Calculated properties

At the BEEF-vdW on rev-vdW-DF2 geometries level, an ordered monolayer of the thiol C18H38S (R-SH → RS* + H*, R = octadecyl, H* on a surface anion) on unmodified RuO₂ (110) surface (3.4 molecules per nm², 2 per cell) (remark: not checked against measurements; r2SCAN+rVV10's magnetism here may be an artefact) shows a work function Φ of the uncoated substrate of 5.79 eV.
According to rev-vdW-DF2, bond scission in adsorbed CH₃CHCH yielding CH₂CHCH* + H* on the Ni/Si termination of NiSi(010) (Miller indices for b < a < c) has a stretched C-H bond length in the TS geometry (bond breaking) of 1.51 Å, a rigid-slab imaginary frequency at the first-order saddle point, given as a positive number of 881 cm-1, a q_Bader(ads) at the TS of -1.28 e and a ΔE_ZPE‡ for the forward reaction of -0.12 eV.
According to HSE06 on r²SCAN geometries, an O atom (neighbours Ga at 1.83 Å (which has 4 O), Ga at 1.85 Å (3 O), Ga at 1.90 Å (5 O); 3.36 Å from the defect) at an O vacancy holding one H (charge 0; as H on metal; the missing O was bonded to 3 Ga; nearest metals Ga at 1.6 Å, Ga at 1.7 Å, Ga at 2.3 Å, Ga at 3.3 Å and Ga at 3.4 Å) in gallium zinc oxide (amorphous, 5 Ga per 1 Zn) (remark: not checked against measurements; a learned potential made the glass; this form is never the stable one in HSE06) has a ¹⁷O isotropic hfcc of -61.8 MHz, a ¹⁷O hyperfine principal value (smallest in magnitude) of -51.0 MHz, an intermediate-magnitude principal value of the ¹⁷O hyperfine tensor of -51.5 MHz and an oxygen-17 principal hyperfine parameter A of largest magnitude of -82.7 MHz.
At the PBEsol on r²SCAN geometries level, an Sb atom occupying an Ta site in amorphous TaB₂ (mean over sites) (remark: not checked against measurements; a learned potential made the glass; only 2 sites gave a value; sites were chosen for an easy hop of the host's atom) shows a relative activation energy for vacancy hopping vs Ta (barrier difference less binding) of -2.18 eV.
At the r²SCAN+rVV10//rev-vdW-DF2 level, the reaction RhF6* → RhF5* + F* on Rh(111) precovered with 9.9 F per nm² (1.01 nm² cell) (remark: the same calculation in rev-vdW-DF2 missed its lab check on clean surfaces' barriers; the energy of spin polarization is rev-vdW-DF2's; the slab's lower magnetic state isn't used; may be off by tenths of an eV, from the treatment of spin) shows an activation energy from the adsorbed reactant of 1.15 eV.
At the PBEsol level, the band of the bend of OH bonded to Hf and Si (mixed with the Si-O stretch of O bonded to Hf and Si; 2 modes per cell) at the reacting site after the step O-HfCl3* + MeNH2 → O-HfCl2(NHMe)* + HCl (earlier: HfCl4 binds at O-H and loses Cl as HCl) on hydroxylated α-cristobalite SiO₂(101) (single silanols, 4.9 OH/nm²) (1.6 nm² cell) (remark: not checked against measurements; another conformer than in r2SCAN+rVV10; the product may have lower forms) shows an infrared intensity I⊥ (per cell, field perpendicular to the surface plane) of 450 km/mol.
According to RPBE, AlCo [Pm-3m, #221] (in tension along [110], other stresses relaxed) (remark: the same calculation in r2SCAN missed its lab check; in r2SCAN an instability sets in before the peak) has an ideal tensile strength (first maximum of the true stress) of 32.6 GPa.
According to rev-vdW-DF2, adsorbed CH₃N(CH₃)CH₂CH on Co/Si-terminated CoSi₂(110) (remark: this method missed its lab check) has a ΔE_form with CH₄, NH₃ and H₂ gases as the energy reference of 2.64 eV.
At the DD-RSH-CAM level, interstitial Au in beta-MoSi2 [P6222] (remark: a lower state may be missing; a charge may not be stable; a further charge may be stable; this method missed its lab check) shows a most positive thermodynamically stable charge state of 1 e and a lowest stable defect charge state of -1 e.
At the r2SCAN level, Ir_Al in wurtzite AlN [P6₃mc, #186] (net spin 1 μB at charge +1 and 2 μB at charge 0) (remark: this method missed its lab check) shows a (+1/0) defect level above the top of the valence band of 1.84 eV and a donor ionization energy (+1/0) of 3.06 eV.
At the r2SCAN level, an In atom (bonded to 6 O; 3.67 Å from the defect) at an O vacancy holding one H (charge +1; as H on metal; the missing O was bonded to 2 In and 1 Zn; nearest metals Zn at 1.9 Å, In at 2.2 Å, In at 2.6 Å, Zn at 2.7 Å and In at 3.3 Å) in amorphous In-Zn oxide (In:Zn = 5:1) (remark: such values missed their lab check, which had only other elements; a learned potential made the glass; includes a lasting rearrangement of the glass) shows a ¹¹⁵In nuclear quadrupole coupling constant (C_Q) of 107 MHz and an electric field gradient asymmetry parameter of 0.47.
According to RPBE//rev-vdW-DF2, AlCl₃ on Al-terminated γ-TiAl(110) with 6.6 I nm⁻² preadsorbed (1.37 nm² cell) (remark: the same calculation in rev-vdW-DF2 missed its lab check on clean surfaces; the surface itself rearranges; may include a further rebuilding of the surface; it binds differently on the clean surface) has a ΔE_ads relative to the clean surface (positive = weaker adsorption) of 1.13 eV.